C24H20AlCl4P (I-4, No. 82)
functional: r2SCAN+rVV10 shifted to the HSE06 gap
absorption threshold for vertical transitions at α = 1 μm⁻¹: 4.99 eV
calculated energy difference ΔE (absorption onset minus band gap): 0.11 eV
absorption threshold for vertical transitions at α = 10 μm⁻¹: 4.99 eV
direct absorption coefficient at 589 nm: 0.00 per μm
photovoltaic efficiency limit of a 0.5 μm film from direct optical transitions: 0.0 %